First-principles data

* monoclinic Hf3Zr3Fe8In2 (#8): PET-OMat-S (machine-learned potential) shear modulus (Hill average) 80.92 GPa, Young's modulus (Hill average) 206.1 GPa, highest zone-centre vibration of the computed cell 240.5 cm⁻¹, energy of mixing from Hf3Fe4In and Zr3Fe4In in the R-3m structure -6.611 meV/atom, Poisson's ratio (Hill average) 0.274, longitudinal speed of sound in a polycrystal 5.087 km/s
* cubic Ti5Cu3 (#229): EAM (force field) shear modulus (Hill average) 28.72 GPa, Young's modulus (Hill average) 79.05 GPa, elastic constant C11 111.7 GPa, elastic constant C12 103.9 GPa, elastic constant C44 78.02 GPa, highest zone-centre vibration of the computed cell 341.1 cm⁻¹
* Fe5O8 (C2/m): MACE-MPA-0 (machine-learned potential) shear modulus (Hill average) 49.26 GPa, Young's modulus (Hill average) 133.1 GPa, Poisson's ratio (Hill average) 0.351, longitudinal speed of sound in a polycrystal 6.777 km/s, transverse speed of sound in a polycrystal 3.244 km/s, elastic Debye temperature 486.7 K
* Sn2GeSe3 (P3m1): PET-OMAD-S (machine-learned potential) shear modulus (Hill average) 13.41 GPa, Young's modulus (Hill average) 36.43 GPa, elastic constant C11 83.22 GPa, elastic constant C12 24.98 GPa, elastic constant C13 35.42 GPa, elastic constant C33 43.32 GPa